Calculated properties

1. AlO6RuTi2 [#146]: PBE ρ_calc 5.225 g/cm^3, average nearest-neighbour interatomic distance 1.936 Å, lattice constant a 4.998 Å, cell length c 14.10 Å, average of the 6 shortest interatomic distances from the Ti site 2.035 Å
2. InGe2N [P63/mmc]: PBE ρ_calc 6.482 g/cm^3, average nearest-neighbour interatomic distance 2.472 Å, lattice constant a 3.120 Å, cell length c 16.66 Å, average of the 3 shortest interatomic distances from the Ge site 2.256 Å